Compound, Symmetry, Method, Enthalpy of formation [eV per atom]
tetragonal LaCaSi₄, "I4̄m2, #119", r²SCAN, -0.57
olivine ScLiGeO₄, -, r²SCAN+U, -2.78
CsLuCdTe3, Cmcm, r²SCAN, -1.25
MgBe2Te3, Imm2, GGA-PBEsol, -0.47